Simulation summary

At the HSE06 level, Al on Si's site next to interstitial Li in α-quartz SiO2 (P3221) (charge -1, spin 1/2, about C1 symmetry, nucleus: Li with 4 O at 1.83 to 1.96 Å, 1 Al at 2.56 Å and 1 Si at 2.62 Å, part of the defect, 3.45 Å from the atom with the most spin) (remark: this charge is never the stable one) shows a ⁷Li Fermi contact coupling A_iso of 11.0 MHz, an anisotropic ⁷Li hyperfine constant b (A∥ = a + 2b) of 1.59 MHz, a ⁷Li quadrupolar coupling constant CQ of 0.07 MHz, a N↑ − N↓ in the atom's Voronoi cell of 0.015 electrons, an atomic s spin population ρs (PAW sphere) of 0.001 electrons and a site-projected net spin of p character (PAW sphere) of 0.002 electrons.
At the r²SCAN+rVV10//rev-vdW-DF2 level, dissociation of adsorbed AlH(CH₃)₂Cl into Al(CH₃)₂Cl* and H* on Al-terminated Ni₂Al₃(101̄1) (remark: the same calculation in rev-vdW-DF2 missed its lab check) shows a forward activation barrier from the adsorbed reactant of 0.42 eV.